r2SCAN with HSE06 band edges gives C on La's site in rhombohedral LaAlO3 (R-3c) (remark: a charge may not be stable; this method missed its lab check) a lowest stable charge state of -3 e.

DD-RSH-CAM gives $\mathrm{Ta_{Sb}}$ in stibnite Sb$_{2}$S$_{3}$ (at the 4c position, 5 × S at ⟨d⟩ = 2.70 Å) (remark: a lower state may be missing; a charge may not be stable) a lowest stable charge state of -2 e.

DD-RSH-CAM predicts that $\mathrm{B_{i}}$ in cubic CdMg$_{3}$Te$_{4}$ (P$\bar{4}$3m, #215) (chemically ordered alloy) (remark: a lower state may be missing; a charge may not be stable; a further charge may be stable; this method missed its lab check) has a lowest stable charge state of -2 e.

r2SCAN with HSE06 band edges gives $\mathrm{Al_{La}}$ in cubic La$_{2}$O$_{3}$ (Wyckoff 24d, CN = 6 (O), d$_{avg}$ = 2.45 Å) (remark: a charge may not be stable; a further charge may be stable) a lowest stable charge state of -2 e.

r2SCAN with HSE06 band edges predicts that $\mathrm{Ru_{i}}$ in orthorhombic Si$_{2}$CN$_{4}$ (Aea2, #41) (remark: a lower state may be missing; the carriers may be the host's own; a charge may not be stable) has a lowest stable charge state of -4 e.

DD-RSH-CAM gives $\mathrm{Au_{i}}$ in FeSi-type RuSi (P2$_{1}$3, #198) (remark: a lower state may be missing; this method missed its lab check) a lowest stable charge state of -1 e.

DD-RSH-CAM predicts that $\mathrm{Au_{Ge}}$ in triclinic Ge$_{4}$Se$_{3}$S (P$\bar{1}$, #2) (ordered alloy, Wyckoff position 2i with 1 S and 2 Se neighbors at an average distance of 2.53 Å) (remark: a charge may not be stable; a further charge may be stable; this method missed its lab check) has a lowest stable charge state of -3 e.

DD-RSH-CAM gives Ce on Ge's site in α-quartz GeO2 (P3121) (remark: not checked against measurements) a lowest stable charge state of -1 e.

HSE06 predicts that $\mathrm{Gd_{Sb}}$ in antimonselite (Sb$_{2}$Se$_{3}$) (at the 4c position, 6 × Se at ⟨d⟩ = 2.95 Å) (remark: a charge may not be stable; the carriers may be the host's own) has a lowest stable charge state of -2 e.

r2SCAN with HSE06 band edges gives Gd on Hf's site in HfZrO4 (P21) (an ordered alloy) (remark: this method missed its lab check) a lowest stable charge state of -1 e.

DD-RSH-CAM gives interstitial Ta in BiSbTe3 (P2/m) (an ordered alloy) (remark: a lower state may be missing; a further charge may be stable; this method missed its lab check) a lowest stable charge state of 0.00 e.

HSE06 gives $\mathrm{Pb_{Al}}$ in Al$_{2}$MgO$_{4}$ spinel (remark: a charge may not be stable; a further charge may be stable; this method missed its lab check) a lowest stable charge state of -2 e.

HSE06 predicts that $\mathrm{Ba_{Hf}}$ in monoclinic HfO$_{2}$ (P2$_{1}$/c, #14) (remark: a further charge may be stable) has a lowest stable charge state of -2 e.

DD-RSH-CAM gives $\mathrm{Sn_{Te}}$ in rhombohedral Bi$_{3}$SbTe$_{6}$ (R$\bar{3}$m, #166) (ordered alloy, 6c site with 3 Bi nearest neighbors at an average distance of 3.07 Å) (remark: a further charge may be stable; this method missed its lab check) a lowest stable charge state of -2 e.

HSE06 predicts that $\mathrm{Mg_{Ba}}$ in rhombohedral TiBaO$_{3}$ (remark: a further charge may be stable) has a lowest stable charge state of 0.00 e.

r2SCAN with HSE06 band edges predicts that $\mathrm{Co_{i}}$ in cubic Al$_{3}$InAs$_{4}$ (P$\bar{4}$3m, #215) (chemically ordered alloy) (remark: a lower state may be missing) has a lowest stable charge state of -1 e.

HSE06 gives Cr on Y's site in rhombohedral YOF (R-3m) (remark: a charge may not be stable; the carriers may be the host's own; this method missed its lab check) a lowest stable charge state of -3 e.

DD-RSH-CAM gives $\mathrm{Ir_{Mg}}$ in tetragonal ZnMgSe$_{2}$ (P$\bar{4}$m2, #115) (chemically ordered alloy) a lowest stable charge state of -1 e.

DD-RSH-CAM predicts that $\mathrm{P_{Be}}$ in bromellite (BeO) has a lowest stable charge state of -5 e.

HSE06 predicts that Mg on Mo's site in 3R-MoS2 (R3m) (remark: a lower state may be missing) has a lowest stable charge state of -2 e.

r2SCAN with HSE06 band edges predicts that interstitial W in InAl3P4 (P-43m) (an ordered alloy) (remark: a lower state may be missing) has a lowest stable charge state of 0.00 e.

DD-RSH-CAM gives $\mathrm{Ir_{Sc}}$ in monoclinic Al$_{7}$ScN$_{8}$ (Cm, #8) (chemically ordered alloy) (remark: a charge may not be stable) a lowest stable charge state of -4 e.

DD-RSH-CAM predicts that $\mathrm{Pd_{Hf}}$ in 1T-HfS$_{2}$ (P$\bar{3}$m1, #164) (remark: a further charge may be stable; a lower state may be missing) has a lowest stable charge state of -2 e.

HSE06 predicts that $\mathrm{Ir_{Al}}$ in monoclinic Al$_{7}$BN$_{8}$ (Cm, #8) (ordered compound, not a random alloy, Wyckoff site 4b, 4 × N at d$_{avg}$ = 1.90 Å) has a lowest stable charge state of -4 e.